crystal & symmetry & system & functional & remark & result \\
\hline
MgCdZnO$_3$ & P3m1 & at 15 GPa & r²SCAN & - & cell volume per atom 12.0 Å^3/atom \\
Ca$_2$Zn$_2$GeSn & P-6m2 & - & HSE06 & - & electronic DOS in a window of about ±0.2 eV centered on the Fermi energy 0.151 states/eV per atom; G$_{VRH}$ 37.17 GPa; E$_{Hill}$ 88.57 GPa; C$_{11}$ 131.5 GPa; C$_{12}$ 40.01 GPa; C$_{13}$ 19.46 GPa \\
BaPbTe2 & R3m & - & PBEsol & - & lowest q = 0 optical phonon frequency ν$_{opt}$ (minus sign if imaginary) 49.61 cm^-1 \\
Ga$_4$P$_2$AsSb & P3m1 & -1% uniaxial deformation along [1-100] & SG4 & - & lowest q = 0 optical phonon frequency ν$_{opt}$ (minus sign if imaginary) 38.00 cm^-1 \\
MoTi$_2$Al & Fm-3m & cell parameters taken from MoMn$_2$Al & r²SCAN & without LO-TO splitting & highest Γ-point phonon frequency 388 cm^-1 \\
Ti$_2$Ag & I4/mmm & +1% uniaxial deformation along [100] & PBEsol & - & electronic DOS in a window of about ±0.2 eV centered on the Fermi energy 0.679 states/eV per atom; Fermi velocity averaged over the Fermi surface 3.328 10⁵ m/s; total energy per atom referenced to zero strain 0.180 meV per atom; uniaxial tensile stress (negative in compression) 0.885 GPa \\
AuB & P-3m1 & - & r²SCAN & - & cell volume per atom 13.0 Å^3/atom \\
montroydite (mercury(II) oxide) & - & (001) biaxial strain, ε$_∥$ = +2%, ε$_⊥$ = 0 & PBEsol+D3(BJ) & doubtful: it relaxed to a cell whose proportions differ from the given one's by over 8% & lowest q = 0 optical phonon frequency ν$_{opt}$ (minus sign if imaginary) 51.58 cm^-1 \\
Be$_2$SnSiAs$_4$ & I-4 & - & r²SCAN & - & lowest q = 0 optical phonon frequency ν$_{opt}$ (minus sign if imaginary) 100.8 cm^-1 \\
RbLuO$_2$ & P6$_3$/mmc & - & WC & doubtful: it includes the strain energy of another functional's geometry & formation energy -2.89 eV atom⁻¹ \\
Sr$_5$Sb$_2$OTe & P4/mmm & - & PBEsol & without LO-TO splitting & highest Γ-point phonon frequency 318 cm^-1 \\
BaSr$_3$CaTe$_5$ & Cm & - & PBEsol & - & ε(0) 12.2 \\